DFT results

rev-vdW-DF2 predicts that Sn$_3$Si$_2$C$_3$ (P3m1) has a ρ of 5.561 g cm⁻³, a mean NN distance of 2.003 Å, a cell length a of 3.215 Å, a c lattice constant of 14.96 Å and a mean first-shell distance at the Sn site of 2.312 Å.
DFT (PBEsol) gives Fe$_3$Co$_5$ (Pmm2) (remark: doubtful) a cell length a of 2.438 Å, a b-axis lattice constant of 7.847 Å, a c lattice constant of 4.225 Å, a ρ of 9.498 g cm⁻³, a mean NN distance of 2.404 Å and a shortest Co nearest-neighbour distance of 2.393 Å.